{"formula": "rhombohedral ordered CaMg₁.₅Zn₀.₅", "sg": "#166", "xc": "r²SCAN", "resistivity times mean free path, ρλ (along c) [10⁻¹⁶ Ω m²]": 11.25}
{"formula": "SrMg5", "sg": "P6/mmm", "case": "on the lattice of SrIn5", "xc": "r²SCAN", "resistivity times mean free path, ρλ (along c) [10⁻¹⁶ Ω m²]": 13.14}
{"formula": "tetragonal Y₄Sc", "sg": "#87", "case": "on the lattice of La4Sc", "xc": "r²SCAN", "resistivity times mean free path, ρλ (along c) [10⁻¹⁶ Ω m²]": 11.28}
{"formula": "tetragonal Sr₂LaCu", "sg": "#99", "xc": "r²SCAN", "resistivity times mean free path, ρλ (along c) [10⁻¹⁶ Ω m²]": 19.04}